Crystal & Case & Method & Remark & Result \\
\hline
wz-GaN:Sc (16.7 at.% of cations) with Sc in unbroken [0001] columns & zero stress, Ga$_{40}$Sc$_{8}$N$_{48}$ supercell, homogeneous polarization switching via the layered hexagonal phase & LDA & not checked against measurements & activation barrier for ferroelectric switching 330.9 meV per formula unit; relative energy of the reversed state (initial state = 0, dopants not redistributed) -0.1 meV per formula unit \\
wurtzite Al$_{0.75}$Sc$_{0.25}$N with 2.08% Zn on the cation sublattice and 2.08% O on the anion sublattice & fully relaxed, one Al$_{35}$Sc$_{12}$ZnN$_{47}$O SQS, lowest unconstrained polarization switching pathway found for 48 f.u. & LDA & not checked against measurements & activation barrier for ferroelectric switching 75.4 meV per formula unit \\
Sc-substituted wurtzite AlN (33.3% cation-site substitution) & (0001) thin film, in-plane biaxial strain -3%, one Al$_{32}$Sc$_{16}$N$_{48}$ quasirandom supercell, homogeneous ferroelectric switching along the path through the planar h-BN-like configuration & r2SCAN & not checked against measurements & activation barrier for ferroelectric switching 476.7 meV per formula unit; relative energy of the reversed state (initial state = 0, dopants not redistributed) 1.5 meV per formula unit \\
polar orthorhombic (Pca21) ZrO2 with Ge on 6.25% of the cation sites & (001) film at 0% biaxial strain, one quasi-random Zr30Ge2O64 cell, uniform polarization reversal with the polar and spacer layers swapping roles & r2SCAN & not checked against measurements & activation barrier for ferroelectric switching 14.5 meV per formula unit; relative energy of the reversed state (initial state = 0, dopants not redistributed) 0.0 meV per formula unit; P$_{sp}$ (half the switching charge along c) 40.1 μC cm⁻² \\
polar orthorhombic (Pca21) ZrO2 with Co on 6.25% of the cation sites and compensating vacancies on 3.12% of the O sites & stress-free, one quasi-random Zr30Co2O62 cell, lowest unconstrained path found for polarization reversal in 32 formula units & LDA & not checked against measurements; its saddle is one of uniform reversal & activation barrier for ferroelectric switching 16.4 meV per formula unit \\
polar orthorhombic (Pca21) Hf0.5Zr0.5O2 with Sc on 12.5% of the cation sites and compensating vacancies on 3.12% of the O sites & stress-free, one quasi-random Hf14Zr14Sc4O62 cell, uniform polarization reversal through the tetragonal structure & HSE06 on r²SCAN+rVV10 geometries & not checked against measurements & activation barrier for ferroelectric switching 24.2 meV per formula unit \\
polar orthorhombic (Pca21) Hf0.5Zr0.5O2 with Sc on 6.25% of the cation sites and compensating vacancies on 1.56% of the O sites & (111) film at -1% biaxial strain, one quasi-random Hf15Zr15Sc2O63 cell, uniform polarization reversal through the tetragonal structure & r2SCAN & not checked against measurements & activation barrier for ferroelectric switching 44.9 meV per formula unit; relative energy of the reversed state (initial state = 0, dopants not redistributed) 5.7 meV per formula unit; P$_{sp}$ (half the switching charge along c) 50.3 μC cm⁻² \\
polar orthorhombic (Pca21) Hf$_{0.5}$Zr$_{0.5}$O$_{2}$ with Ga on 3.12% of the cation sites and Ta on 3.12% of the cation sites & σ = 0, Hf$_{15}$Zr$_{15}$GaTaO$_{64}$ SQS (one configuration), homogeneous P reversal through P4_2/nmc & HSE06 on r²SCAN+rVV10 geometries & not checked against measurements & activation barrier for ferroelectric switching 42.3 meV per formula unit \\